Calculated properties

We ran r2SCAN on an O atom (bonded to 2 In, 1 Ga and 1 Zn; to 2 In and 1 Ga without the defect; 2.52 Å from the defect) at interstitial H (charge -1; as a hydroxyl; nearest metals Zn at 2.5 Å, Ga at 2.7 Å, Ga at 2.8 Å, Zn at 2.8 Å and In at 2.9 Å) in a-InGaZnO₄ model prepared by cooling at 3 K/ps (remark: such values missed their lab check; a learned potential made the glass; metals trap two of the electrons, and in HSE06 such forms are almost never as stable as charge +1) and found that its ¹⁷O QCC (C_Q) is 2.57 MHz and its quadrupole asymmetry parameter η is 0.61.